EuInBS4 [P-42c] by r²SCAN+rVV10 -> volume 20.9 Å³/atom
InBr$_{3}$ [No. 12] by HSE06 -> calculated band gap 3.68 eV
MgTi$_{3}$Ni$_{2}$B$_{4}$ [No. 47] by r2SCAN -> calculated band gap 0.00 eV
K$_{3}$Ag$_{3}$Bi$_{2}$ [No. 166] by HSE06 -> calculated least direct gap 1.58 eV